Simulation summary

## Cd2AlSbSe2 [R3m]
HSE06 hybrid DFT results
calculated direct band gap: 1.09 eV

## orthorhombic scandium sesquitelluride [Fddd, no. 70]
HSE06 hybrid DFT results
calculated direct band gap: 0.71 eV

## Al2MoO6 [P42/mnm], no spin
r2SCAN meta-GGA results
calculated direct band gap: 1.22 eV

## triclinic MgSO3·5H2O [P1, no. 1]
HSE06 hybrid DFT results
calculated direct band gap: 6.62 eV

## triclinic FeTa3N6 [P-1, no. 2]
r2SCAN meta-GGA results
calculated direct band gap: 0.43 eV

## Sr2NiRhO6 [Fm-3m]
r2SCAN+U results
calculated direct band gap: 0.45 eV

## Mn2GeTaSe6 [R-3]
r2SCAN+rVV10 results
calculated direct band gap: 0.92 eV

## zinc-blende aluminium antimonide
HSE06 hybrid DFT results
calculated direct band gap: 2.24 eV
expt.: smallest direct gap 2.3 eV (300 K)

## orthorhombic YZrIrO6 [Pna21, no. 33]
r2SCAN meta-GGA results
calculated direct band gap: 0.29 eV

## Ca2ZnZrS5 [Pnma], no spin
r2SCAN meta-GGA results
calculated direct band gap: 1.58 eV

## cubic Sr21Bi8Br18 [Fm-3m, no. 225]
HSEsol results
calculated direct band gap: 1.83 eV
density: 4.38 g/cm3
E_hull (compound itself excluded from the hull): 29 meV atom⁻¹

## monoclinic ZrVSbO7 [P21/m, no. 11]
r2SCAN+rVV10 results
calculated direct band gap: 3.59 eV

## hexagonal ordered InTe0.5Se0.5 [P-6m2, no. 187]
HSE06 hybrid DFT results
calculated direct band gap: 0.70 eV

## monoclinic LaOsO4 [P21/c, no. 14]
HSE06 hybrid DFT results
calculated direct band gap: 2.28 eV

## monoclinic BaMnO2 [C2/c, no. 15]
HSE06 hybrid DFT results
calculated direct band gap: 1.71 eV
calculated band gap including spin-orbit coupling: 1.53 eV

## orthorhombic MgIn2SnO6 [Pna21, no. 33]
r2SCAN+rVV10 results
calculated direct band gap: 2.19 eV

## orthorhombic HgZn2Se2I2 [Fmm2, no. 42]
r2SCAN meta-GGA results
calculated direct band gap: 2.01 eV

## monoclinic Sr2LaCoO5 [P21/m, no. 11]
r2SCAN+U results
calculated direct band gap: 1.15 eV

## monoclinic CuRu2OI6 [C2/m, no. 12]
r2SCAN+rVV10 results
calculated direct band gap: 0.19 eV

## monoclinic LiSi2N3 [Cc, no. 9]
HSE06 hybrid DFT results
calculated direct band gap: 6.03 eV

## rock-salt cobaltous oxide [Fm-3m, no. 225]
HSE06 hybrid DFT results
calculated direct band gap: 4.24 eV
density: 6.48 g/cm3
expt.: density 6.44 g/cm³ (rock salt, 303 K, X-ray density)

## orthorhombic CaCd2Cl6 [Pnnm, no. 58]
HSE06 hybrid DFT results
calculated direct band gap: 4.84 eV
calculated band gap including spin-orbit coupling: 4.71 eV

## monoclinic SiAs2Se5 [P21/m, no. 11]
r2SCAN+rVV10 results
calculated direct band gap: 1.30 eV

## triclinic CaHg3As6O18Br2 [P1, no. 1]
HSE06 hybrid DFT results
calculated direct band gap: 2.90 eV